Calculated properties

Task: estimate the r²SCAN result for Ti3Ge2Si2Se [I-4m2].
Answer: mass per unit volume 5.57 g/cm³, decomposition energy ΔEd (compound minus competing phases) 55 meV atom⁻¹, E_coh per atom 4.89 eV/atom and DOS at the Fermi level 0.30 per eV per atom

Q: What does HSE give for Sr12Na4K2O15 [P-3m1]?
A: The calculated Eg^dir is 2.51 eV.

Q: What does r²SCAN give for the Pd2Y (110) surface [Fd-3m]?
A: The WF is 3.8 eV.

Task: estimate the r²SCAN result for CdZr2B3 [P-3m1].
Answer: calculated band gap Eg 0.0 eV

Q: What does r²SCAN+U give for WAs2O7 [C2]?
A: The calculated band gap Eg is 2.8 eV.

Q: What does band alignment in G0W0 (on r²SCAN's bands) give for the ScSbO4 (11-1) surface [P2_1/c]?
A: The G0W0 ionization potential is 9.26 eV and the electron affinity χ of the lowest-energy surface from G_0W_0 is 4.56 eV.

Q: What does r²SCAN give for Au4W2Ta3 [I4/mmm]?
A: The E_f is -0.1 eV/atom.

Task: estimate the r²SCAN result for the (011) surface of ScTi3Ru6Si2 [Immm].
Answer: γ_surf 2.7 J/m^2

Task: estimate the RPA on RPBE's orbitals, for r²SCAN+rVV10's lowest face result for BiZrTh [P4/nmm].
Answer: RPA surface energy 1.33 J/m^2

Q: What does r²SCAN+rVV10 give for Li3GaF6 (trilithium hexafluorogallate) [Ia-3]?
A: The E_f is -3.1 eV/atom.

Q: What does r²SCAN give for Sn9Pd6Zr5 [Pnna]?
A: The mass per unit volume is 8.17 g/cm³, the decomposition energy ΔEd (compound minus competing phases) is 41 meV atom⁻¹, the E_coh per atom is 4.78 eV/atom and the DOS at the Fermi level is 0.21 per eV per atom.

Task: estimate the r²SCAN result for the NbCr2O3 (111) surface [P4/mmm].
Answer: γ_surf 1.4 J/m^2

Q: What does vdW-DF-cx give for Ta8CsTe12 [P-1]?
A: The surface energy γ of the lowest-energy face in its most stable termination is 0.12 J/m^2.

Task: estimate the r²SCAN result for Pt6La4O19 [Pn-3].
Answer: mass loss as O2 in the first decomposition step 2.9 %

Task: estimate the r²SCAN result for Pt3CuO4 [Pm-3n].
Answer: mass per unit volume 12.82 g/cm³, decomposition energy ΔEd (compound minus competing phases) 146 meV atom⁻¹, E_coh per atom 4.48 eV/atom and DOS at the Fermi level 0.44 per eV per atom

Q: What does r²SCAN give for CoNb2Si2 [Immm]?
A: The volume per atom is 14 Å³ per atom.

Task: estimate the r²SCAN+rVV10 result for Cs10Ag5MnTa4Te20 [Fdd2].
Answer: E_f -0.8 eV/atom

Task: estimate the r²SCAN result for the Ti2CaO4 (131) surface [Cmcm].
Answer: γ_surf 1.2 J/m^2

Q: What does HSE give for InNaGeO4 [Pnma]?
A: The calculated Eg^dir is 4.06 eV and the calculated electronic band gap Eg with SOC included is 4.06 eV.

Task: estimate the r²SCAN result for Nb2CrAsTe3 [P2_1/m] (remark: the magnetic order is undecided).
Answer: magnetic moment 0.4 μ_B/atom

Q: What does r²SCAN give for Fe3Sb [Pm-3n]?
A: The mass per unit volume is 8.58 g/cm³, the decomposition energy ΔEd (compound minus competing phases) is 114 meV atom⁻¹, the E_coh per atom is 4.02 eV/atom and the DOS at the Fermi level is 0.62 per eV per atom.

Q: What does r²SCAN give for IrGe2 [P2/m]?
A: The modulus of elasticity in shear is 86 GPa and the E is 219 GPa.

Task: estimate the RPBE result for Al3ZnCu2PdRh [R3m].
Answer: energy of adsorption of CO (GGA-RPBE) -1.23 eV

Q: What does the study of doping limits (r²SCAN, against HSE06's band edges) give for In3LuO6 [R32]?
A: The E_pin(p-type) − E_VBM is 0.94 eV and the n-type pinning energy below the CBM is -1.56 eV.